First-principles data

With r²SCAN, we obtain for TiRb2Br2Cl4 in I4/mmm, No. 139 a volume of 29.6 Å³/atom.
With rVV10, we obtain for AgNi3 in Pm-3m, No. 221 a volume of 12.8 Å³/atom.
With PBEsol+D3(BJ)-ATM, we obtain for ordered Al0.75In0.25O in Amm2, No. 38 (remark: doubtful: the cell and its end members may not have kept one structure) a ΔH_mix relative to InO (I4/mmm) and AlO (I4/mmm) of -22.31 meV/atom.
With r²SCAN, we obtain for SnCaS2 in P4/mmm, No. 123 (-1.5% biaxial strain in the (001) plane) a strain energy E_s of 5.372 meV/atom and an average in-plane normal stress (+ tensile, − compressive) of -2.508 GPa.
Calculations on Na3Ba2CaP2Bi in Amm2, No. 38 with PBEsol yield a volume of 28.1 Å³/atom.
With TM, we obtain for Cs6Te2SeS in P3, No. 143 a volume of 45.9 Å³/atom.
With HSE12, we obtain for GaAl2P2Sb in I-4m2 (at 2 GPa) a calculated band gap of 1.78 eV.
Calculations on ScLuRb2S4 in P-3m1, No. 164 with SCAN+rVV10 yield a m_e* of 0.75 m₀.
With r²SCAN, we obtain for CuPt2Y in P4/mmm, No. 123 a formation enthalpy of -0.86 eV/atom.
With PBEsol, we obtain for In4NP2As in R3m, No. 160 (at 6 GPa) a D(E) averaged from about 0.2 eV below to about 0.2 eV above E_F of 0.083 states/eV per atom.
With PBEsol, we obtain for PdLiKCl6 in P312, No. 149 (-2.4% biaxial strain in the (11-20) plane) a volume of 25.5 Å³/atom.
With LDA, we obtain for InLuS2 in P63/mmc, No. 194 (remark: doubtful: it includes the strain energy of another functional's geometry) a formation enthalpy of -1.44 eV/atom.